Within HSE06-D3(BJ)//r²SCAN+rVV10, the ligand transfer F* + In(CH3)3 → CH3* + InF(CH3)2, which hands CH3 to a top Hf atom (originally bonded to 5 F and 3 O) on fluorinated m-HfO<sub>2</sub>(-111), F areal density 18.3 × 10¹⁴ cm⁻² (1.31 nm² cell) (remark: r2SCAN+rVV10 missed its lab check on barriers; a barrierless path may exist; a lower path may exist; the starting site has a lower form; the surface is metastable, as it has a lower form) is found to have an activation energy from the adsorbed state of 0.53 eV, a transition-state energy relative to the separated reactants of -0.18 eV and an activation energy of the reverse reaction, measured from the adsorbed products of 1.00 eV. The etch step *Ta + *OH + HF(g) + H2O(g) → *Ta-F + H2O(g) + H2O(g) (HF turning OH into H2O, with H2O as the proton's relay) on amorphous Ta<sub>2</sub>O<sub>5</sub> with a surface OH density of 4.7 nm⁻² (at a site with one Ta that starts bonded to O at 1.88, O at 1.89, O at 1.90, O at 1.91 and O at 2.05 Å, 1.27 nm² cell) was studied in rev-vdW-DF2//r²SCAN+rVV10 (remark: not checked against measurements; one patch of a glass that a learned potential made; the saddle may be that of another motion; the surface is metastable, as it has a lower form), where its activation energy from the adsorbed state equals 0.36 eV, its transition-state energy relative to the separated reactants equals -1.11 eV and its activation energy of the reverse reaction starting from the adsorbed products equals 0.76 eV.